{"formula": "TiNbB2", "sg": "Amm2", "case": "Mg substituting for Ti, 1 in 7", "xc": "DFT (r2SCAN)", "substitution energy E_sub [eV]": 2.70}
{"formula": "LiHg₃ intermetallic", "sg": "P6₃/mmc", "case": "Cu-on-Li substitution (Cu_Li), doped at 1 in 6, biaxially strained by +1.2% in the (0001) plane", "xc": "DFT (PBEsol)", "substitution energy E_sub [eV]": 1.66}